GGA-PBEsol run on zinc-blende ZnTe(110) slab, 6.5 Å thick film finished: E_vac − E_CBM = 3.56 eV [measured: ZnTe (F-43m): electron affinity 3.5 eV (approximate value)]
SCAN run on MnBi2Te4 (R-3m, #166), ultrathin sheet, thickness of 2 layers finished: E_vac − E_CBM = 4.09 eV
PBE+D3(BJ) run on Ga3AlAs4 (Cm), (010) surface, 8.2 Å film finished: E_vac − E_CBM = 3.81 eV
PBE+U run on vanadium dioxide(R), (001) facet, 5.7 Å thick film finished: E_vac − E_CBM = 4.94 eV
GGA-PBE run on In2GaSb3(100) slab (I-4m2, #119), 6.9 Å thick film finished: E_vac − E_CBM = 4.34 eV
GGA-PBEsol run on SC16 aluminum arsenide(001) slab, 3.5 Å thick film finished: E_vac − E_CBM = 3.84 eV [measured: AlAs (zincblende, F-43m): electron affinity 3.51 eV (298 K)]
HSE06@PBE run on AlInGa4As6(010) slab (Cm, #8), 18.2 Å thick film finished: E_vac − E_CBM = 3.92 eV
LAK run on indium monosulfide (R3m, #160), ultrathin sheet, thickness of 2 layers finished: E_vac − E_CBM = 4.35 eV
HSE06@PBE run on anatase-type zirconia(110) slab (I4_1/amd, #141), 4.2 Å thick film finished: E_vac − E_CBM = 1.79 eV [measured: ZrO2 (phase not stated): electron affinity 2.07 eV]
GGA-PBEsol run on B1 barium selenide(110) slab, 9.3 Å thick film finished: E_vac − E_CBM = 2.11 eV [measured: BaSe (cubic, Fm-3m): electron affinity 0.95 eV (298 K)]
GGA-PBE run on ordered Sn0.25Si0.25Ge0.5(11-20) slab (R3m, #160), 4.2 Å film with H-terminated surfaces finished: E_vac − E_CBM = 3.21 eV
RPBE+U run on MgHgZnS3(11-20) slab (P3m1, #156), 4.0 Å thick film finished: E_vac − E_CBM = 3.40 eV
PBE+D3(BJ) run on ordered In0.5Ga0.5Se (P3m1, #156), ultrathin sheet, thickness of 2 layers finished: E_vac − E_CBM = 4.62 eV
r²SCAN run on SrPbCl4, (11-20)-oriented film, ~8 Å slab cut parallel to the {110} planes of the cubic parent structure finished: E_vac − E_CBM = 2.54 eV
HSEsol run on ordered Sc0.5Al0.5N(110) slab (P4/mmm, #123), 6.5 Å thick film finished: E_vac − E_CBM = 2.08 eV
HSE06@PBE run on ZnAs (Pbca), (010) surface, 3.7 Å film finished: E_vac − E_CBM = 3.41 eV
HSE06@PBE run on InGaAlAs3 (P3m1), (11-20) surface, 4.2 Å film finished: E_vac − E_CBM = 3.34 eV
optB88-vdW run on alpha-rhodium(III) oxide(0001) slab, 9.2 Å thick film finished: E_vac − E_CBM = 4.75 eV
DFT-LDA run on MgSn5O6 (Cm, #8), ultrathin sheet, thickness of 2 layers (remark: doubtful) finished: E_vac − E_CBM = 3.54 eV
GGA-PBEsol run on GeSi2N4 (P21/m), (010) surface, 4.4 Å film finished: E_vac − E_CBM = 5.31 eV
DFT-LDA run on In2AlSb3(100) slab (I-4m2, #119), 4.6 Å thick film finished: E_vac − E_CBM = 3.87 eV
PBE+D3 run on BiSbSTe2 (R3m, #160), ultrathin sheet, thickness of 2 layers (remark: doubtful) finished: E_vac − E_CBM = 5.47 eV
r²SCAN run on ordered W0.5Mo0.5SSe (Cm, #8), ultrathin sheet, thickness of 5 layers finished: E_vac − E_CBM = 4.16 eV
PBE+D3(BJ) run on γ-lithium aluminate(001) slab, 9.4 Å thick film finished: E_vac − E_CBM = 2.49 eV
HSE06@PBE run on ordered Mg0.5Zn0.5S0.5Se0.5(11-20) slab (P3m1, #156), 8.1 Å thick film finished: E_vac − E_CBM = 3.27 eV
GGA-PBEsol run on SrZrO3 (Pnma), (001) surface, 8.6 Å film finished: E_vac − E_CBM = 2.25 eV
GGA-PBE run on Al5P3N2(11-20) slab (R3m, #160), 3.6 Å thick film finished: E_vac − E_CBM = 3.56 eV
GGA-PBEsol run on Si3As3N(0001) slab (P6_3/m, #176), 5.7 Å thick film finished: E_vac − E_CBM = 4.36 eV
HSE06@PBE run on GaAlO3(11-20) slab (R3c, #161), 4.9 Å thick film finished: E_vac − E_CBM = 4.44 eV
HSE run on Si3GeSn2(100) slab (Imm2, #44), 8.3 Å film with H-terminated surfaces finished: E_vac − E_CBM = 3.42 eV
DFT-LDA run on Al5GaSe4S2, ultrathin sheet (remark: doubtful) finished: E_vac − E_CBM = 4.10 eV
HSE06@PBE run on ordered AlP0.5As0.5(11-20) slab (R3m, #160), 3.9 Å thick film finished: E_vac − E_CBM = 3.42 eV